Simulation summary

the reaction 3 MoCl4(g) + SiCl4(g) + 8 H2(g) → Mo3Si(s) + 16 HCl(g) was studied in rev-vdW-DF2 (remark: this method missed its lab check, putting depositions too far uphill), where its electronic reaction energy ΔEr equals 3.12 eV, its Gibbs free energy of reaction at 200 °C and 1 bar partial pressure of each gas equals 0.63 eV, its Gibbs free energy of reaction at 300 °C and 1 bar partial pressure of each gas equals 0.09 eV and its Gibbs free energy of reaction at 400 °C and 1 bar partial pressure of each gas equals -0.43 eV.
Within rev-vdW-DF2, the reaction 3 Rh(C2H4)2Cp(g) + 4 SiH3N(CH3)2(g) → Rh3Si4(s) + 3 CpH(g) + 4 CH3NCH2(g) + 6 C2H4(g) + 13/2 H2(g) (remark: this method missed its lab check, putting depositions too far uphill) is found to have an electronic reaction energy ΔEr of 1.23 eV, a Gibbs free energy of reaction at 200 °C and 1 bar partial pressure of each gas of -7.89 eV, a Gibbs free energy of reaction at 300 °C and 1 bar partial pressure of each gas of -9.57 eV and a Gibbs free energy of reaction at 400 °C and 1 bar partial pressure of each gas of -11.24 eV.
Within RPBE//rev-vdW-DF2, the reaction Ru(CH2CHCHCH2)(CO)3(g) + 11/2 O2(g) → Ru(s) + 7 CO2(g) + 3 H2(g) (remark: this method missed its lab check, putting depositions too far uphill) is found to have an electronic reaction energy ΔEr of -22.62 eV, a Gibbs free energy of reaction at 200 °C and 1 bar partial pressure of each gas of -24.63 eV, a Gibbs free energy of reaction at 300 °C and 1 bar partial pressure of each gas of -24.97 eV and a Gibbs free energy of reaction at 400 °C and 1 bar partial pressure of each gas of -25.33 eV.
Within optB88-vdW//rev-vdW-DF2, the reaction Ru(acac)3(g) + 2 SiH3Cl(g) → RuSi(s) + 3 CH3CHO(g) + 2 CH3CCH(g) + SiCl2(g) + 3 CO(g) + 7/2 H2(g) (acac: acetylacetonate) (remark: this method missed its lab check, putting depositions too far uphill) is found to have an electronic reaction energy ΔEr of 8.65 eV, a Gibbs free energy of reaction at 200 °C and 1 bar partial pressure of each gas of 0.64 eV, a Gibbs free energy of reaction at 300 °C and 1 bar partial pressure of each gas of -0.83 eV and a Gibbs free energy of reaction at 400 °C and 1 bar partial pressure of each gas of -2.30 eV.
Within r²SCAN+rVV10//rev-vdW-DF2, the reaction MoO2I2(g) + 3/2 Si2H6(g) → Mo(s) + SiI2(g) + 2 SiO(g) + 9/2 H2(g) (remark: this method missed its lab check, putting depositions too far uphill) is found to have an electronic reaction energy ΔEr of 3.91 eV, a Gibbs free energy of reaction at 200 °C and 1 bar partial pressure of each gas of 0.71 eV, a Gibbs free energy of reaction at 300 °C and 1 bar partial pressure of each gas of 0.10 eV and a Gibbs free energy of reaction at 400 °C and 1 bar partial pressure of each gas of -0.51 eV.
the reaction Co(acac)3(g) + Si2Cl6(g) + 15/2 H2(g) → CoSi2(s) + 2 CH2CO(g) + 5 C2H4(g) + CO(g) + 6 HCl(g) + 3 H2O(g) (acac: acetylacetonate) was studied in rev-vdW-DF2 (remark: this method missed its lab check, putting depositions too far uphill), where its electronic reaction energy ΔEr equals 9.23 eV, its Gibbs free energy of reaction at 200 °C and 1 bar partial pressure of each gas equals 2.80 eV, its Gibbs free energy of reaction at 300 °C and 1 bar partial pressure of each gas equals 1.45 eV and its Gibbs free energy of reaction at 400 °C and 1 bar partial pressure of each gas equals 0.14 eV.
the net ALD reaction NbI5(g) + 13/4 Si3H8(g) → NbSi2(s) + 21/4 SiH4(g) + 5/2 SiH2I2(g) was studied in r²SCAN+rVV10//rev-vdW-DF2 (remark: this method missed its lab check, putting depositions too far uphill), where its electronic reaction energy ΔEr equals -2.64 eV, its Gibbs free energy of reaction at 200 °C and 1 bar partial pressure of each gas equals -4.34 eV, its Gibbs free energy of reaction at 300 °C and 1 bar partial pressure of each gas equals -4.66 eV and its Gibbs free energy of reaction at 400 °C and 1 bar partial pressure of each gas equals -4.96 eV.
Within r²SCAN+rVV10//rev-vdW-DF2, the reaction Ti(CH3CH(CH3)O)4(g) + 2 SiH3CH3(g) → TiSi2(s) + 4 CH3C(CH3)O(g) + 2/3 CH3CCH(g) + 20/3 H2(g) (remark: this method missed its lab check, putting depositions too far uphill) is found to have an electronic reaction energy ΔEr of 8.84 eV, a Gibbs free energy of reaction at 200 °C and 1 bar partial pressure of each gas of 2.27 eV, a Gibbs free energy of reaction at 300 °C and 1 bar partial pressure of each gas of 1.14 eV and a Gibbs free energy of reaction at 400 °C and 1 bar partial pressure of each gas of 0.00 eV.
the reaction MoOCl4(g) + 7/2 SiH2I2(g) → MoSi2(s) + 5/6 SiCl4(g) + 2/3 SiClI3(g) + H2O(g) + 5 HI(g) was studied in rev-vdW-DF2 (remark: this method missed its lab check, putting depositions too far uphill), where its electronic reaction energy ΔEr equals -0.81 eV, its Gibbs free energy of reaction at 200 °C and 1 bar partial pressure of each gas equals -2.37 eV, its Gibbs free energy of reaction at 300 °C and 1 bar partial pressure of each gas equals -2.69 eV and its Gibbs free energy of reaction at 400 °C and 1 bar partial pressure of each gas equals -3.00 eV.
the reaction WF6(g) + 5 SiH3N(CH3)2(g) → WSi2(s) + 5 HN(CH3)2(g) + 3 SiF2(g) + 5 H2(g) was studied in rev-vdW-DF2 (remark: this method missed its lab check, putting depositions too far uphill), where its electronic reaction energy ΔEr equals -0.53 eV, its Gibbs free energy of reaction at 200 °C and 1 bar partial pressure of each gas equals -4.85 eV, its Gibbs free energy of reaction at 300 °C and 1 bar partial pressure of each gas equals -5.75 eV and its Gibbs free energy of reaction at 400 °C and 1 bar partial pressure of each gas equals -6.63 eV.
Within optB88-vdW//rev-vdW-DF2, the reaction Ru(CO)4(g) + 2 [Al(CH3)2Cl]2(g) → RuAl2(s) + 2 Al(CH3)Cl2(g) + 4 CO(g) + 6 CH3(g) (remark: this method missed its lab check, putting depositions too far uphill) is found to have an electronic reaction energy ΔEr of 13.70 eV, a Gibbs free energy of reaction at 200 °C and 1 bar partial pressure of each gas of 6.77 eV, a Gibbs free energy of reaction at 300 °C and 1 bar partial pressure of each gas of 5.50 eV and a Gibbs free energy of reaction at 400 °C and 1 bar partial pressure of each gas of 4.25 eV.
Within r²SCAN+rVV10//rev-vdW-DF2, the reaction 0.04255 W(s) + WO2Cl2(g) → 0.03191 W17O47(s) + 1/2 WOCl4(g) (remark: this method missed its lab check, putting depositions too far uphill) is found to have an electronic reaction energy ΔEr of -1.06 eV, a Gibbs free energy of reaction at 200 °C and 1 bar partial pressure of each gas of -0.49 eV, a Gibbs free energy of reaction at 300 °C and 1 bar partial pressure of each gas of -0.38 eV and a Gibbs free energy of reaction at 400 °C and 1 bar partial pressure of each gas of -0.27 eV.
Within RPBE//rev-vdW-DF2, the reaction Ni(CH2CHCH2)Cp(g) + 23 Al(CH3)2Cl(g) → NiAl3(s) + 17/2 AlCp(g) + 23/2 Al(CH3)Cl2(g) + 71/2 H2(g) (remark: this method missed its lab check, putting depositions too far uphill) is found to have an electronic reaction energy ΔEr of 27.08 eV, a Gibbs free energy of reaction at 200 °C and 1 bar partial pressure of each gas of 8.18 eV, a Gibbs free energy of reaction at 300 °C and 1 bar partial pressure of each gas of 5.42 eV and a Gibbs free energy of reaction at 400 °C and 1 bar partial pressure of each gas of 2.60 eV.
Within optB88-vdW//rev-vdW-DF2, the reaction TiCl4(g) + 14/3 Al(CH3)2Cl(g) + 7/2 H2(g) → TiAl(s) + 7/3 Al(CH3)Cl2(g) + 4/3 AlCl3(g) + 7 CH4(g) (remark: this method missed its lab check, putting depositions too far uphill) is found to have an electronic reaction energy ΔEr of -3.97 eV, a Gibbs free energy of reaction at 200 °C and 1 bar partial pressure of each gas of -3.56 eV, a Gibbs free energy of reaction at 300 °C and 1 bar partial pressure of each gas of -3.58 eV and a Gibbs free energy of reaction at 400 °C and 1 bar partial pressure of each gas of -3.59 eV.
the reaction RhH(PF3)4(g) + 2 O2(g) → Rh(s) + 4 POF3(g) + 1/2 H2(g) was studied in optB88-vdW//rev-vdW-DF2 (remark: this method missed its lab check, putting depositions too far uphill), where its electronic reaction energy ΔEr equals -9.21 eV, its Gibbs free energy of reaction at 200 °C and 1 bar partial pressure of each gas equals -9.97 eV, its Gibbs free energy of reaction at 300 °C and 1 bar partial pressure of each gas equals -10.12 eV and its Gibbs free energy of reaction at 400 °C and 1 bar partial pressure of each gas equals -10.26 eV.
the reaction 2 NiCp(NO)(g) + 10 Al(CH3)2Cl(g) → Ni2Al3(s) + 2 AlCp(g) + 5 Al(CH3)Cl2(g) + 2 HCN(g) + 2 CO(g) + 5 H2(g) + 11 CH3(g) was studied in optB88-vdW//rev-vdW-DF2 (remark: this method missed its lab check, putting depositions too far uphill), where its electronic reaction energy ΔEr equals 21.49 eV, its Gibbs free energy of reaction at 200 °C and 1 bar partial pressure of each gas equals 10.61 eV, its Gibbs free energy of reaction at 300 °C and 1 bar partial pressure of each gas equals 8.77 eV and its Gibbs free energy of reaction at 400 °C and 1 bar partial pressure of each gas equals 6.93 eV.
the reaction Ir(Me-amd)(CO)2(g) + 1/4 O2(g) → Ir(s) + CH3NC(CH3)NCH2(g) + 2 CO(g) + 1/2 H2O(g) (Me-amd: N,N'-dimethylacetamidinate) was studied in rev-vdW-DF2 (remark: this method missed its lab check, putting depositions too far uphill), where its electronic reaction energy ΔEr equals 1.34 eV, its Gibbs free energy of reaction at 200 °C and 1 bar partial pressure of each gas equals -0.36 eV, its Gibbs free energy of reaction at 300 °C and 1 bar partial pressure of each gas equals -0.67 eV and its Gibbs free energy of reaction at 400 °C and 1 bar partial pressure of each gas equals -0.99 eV.
the reaction NiCp(NO)(g) + 2 SiH3N(CH3)2(g) → NiSi2(s) + 2 CH3NCH2(g) + 2 C2H2(g) + CO(g) + 9/2 H2(g) + 1/2 N2(g) was studied in r²SCAN+rVV10//rev-vdW-DF2 (remark: this method missed its lab check, putting depositions too far uphill), where its electronic reaction energy ΔEr equals 5.33 eV, its Gibbs free energy of reaction at 200 °C and 1 bar partial pressure of each gas equals -0.02 eV, its Gibbs free energy of reaction at 300 °C and 1 bar partial pressure of each gas equals -0.97 eV and its Gibbs free energy of reaction at 400 °C and 1 bar partial pressure of each gas equals -1.93 eV.
the reaction Ta(CH3)3Cl2(g) + 9/4 SiH3CH3(g) → TaSi2(s) + 1/4 SiCl2(g) + 21/4 CH4(g) + 3/2 HCl(g) was studied in rev-vdW-DF2 (remark: this method missed its lab check, putting depositions too far uphill), where its electronic reaction energy ΔEr equals -3.27 eV, its Gibbs free energy of reaction at 200 °C and 1 bar partial pressure of each gas equals -4.76 eV, its Gibbs free energy of reaction at 300 °C and 1 bar partial pressure of each gas equals -5.12 eV and its Gibbs free energy of reaction at 400 °C and 1 bar partial pressure of each gas equals -5.47 eV.
the reaction Co(acac)3(g) + 2 SiHCl3(g) + 3/2 H2(g) → CoSi(s) + SiCl4(g) + 6 C2H4(g) + 3 CO2(g) + 2 HCl(g) (acac: acetylacetonate) was studied in optB88-vdW//rev-vdW-DF2 (remark: this method missed its lab check, putting depositions too far uphill), where its electronic reaction energy ΔEr equals 4.78 eV, its Gibbs free energy of reaction at 200 °C and 1 bar partial pressure of each gas equals -1.14 eV, its Gibbs free energy of reaction at 300 °C and 1 bar partial pressure of each gas equals -2.30 eV and its Gibbs free energy of reaction at 400 °C and 1 bar partial pressure of each gas equals -3.45 eV.
Within optB88-vdW//rev-vdW-DF2, the reaction Rh(acac)(CO)2(g) + Al(C2H5)3(g) → RhAl(s) + CH3CCC(CH3)O(g) + CH3CHO(g) + 2 C2H4(g) + 2 CO(g) + 2 H2(g) (acac: acetylacetonate) (remark: this method missed its lab check, putting depositions too far uphill) is found to have an electronic reaction energy ΔEr of 4.02 eV, a Gibbs free energy of reaction at 200 °C and 1 bar partial pressure of each gas of -0.75 eV, a Gibbs free energy of reaction at 300 °C and 1 bar partial pressure of each gas of -1.60 eV and a Gibbs free energy of reaction at 400 °C and 1 bar partial pressure of each gas of -2.44 eV.
the reaction IrCp(CO)2(g) + SiHCl3(g) + 3/2 H2(g) → IrSi(s) + CpH(g) + 2 CO(g) + 3 HCl(g) was studied in RPBE//rev-vdW-DF2 (remark: this method missed its lab check, putting depositions too far uphill), where its electronic reaction energy ΔEr equals 2.05 eV, its Gibbs free energy of reaction at 200 °C and 1 bar partial pressure of each gas equals 0.24 eV, its Gibbs free energy of reaction at 300 °C and 1 bar partial pressure of each gas equals -0.12 eV and its Gibbs free energy of reaction at 400 °C and 1 bar partial pressure of each gas equals -0.48 eV.
the reaction 5 TaN(s) + NH3(g) → Ta5N6(s) + 3/2 H2(g) was studied in rev-vdW-DF2 (remark: not checked against measurements), where its electronic reaction energy ΔEr equals -0.01 eV, its Gibbs free energy of reaction at 200 °C and 1 bar partial pressure of each gas equals -0.57 eV, its Gibbs free energy of reaction at 300 °C and 1 bar partial pressure of each gas equals -0.62 eV and its Gibbs free energy of reaction at 400 °C and 1 bar partial pressure of each gas equals -0.67 eV.
Within optB88-vdW//rev-vdW-DF2, the reaction Cu(dmap)2(g) + H2(g) → Cu(s) + 2 Hdmap(g) (Hdmap: 1-dimethylamino-2-propanol, dmap: 1-dimethylamino-2-propoxide) (remark: this method missed its lab check, putting depositions too far uphill) is found to have an electronic reaction energy ΔEr of -1.33 eV, a Gibbs free energy of reaction at 200 °C and 1 bar partial pressure of each gas of -1.46 eV, a Gibbs free energy of reaction at 300 °C and 1 bar partial pressure of each gas of -1.53 eV and a Gibbs free energy of reaction at 400 °C and 1 bar partial pressure of each gas of -1.59 eV.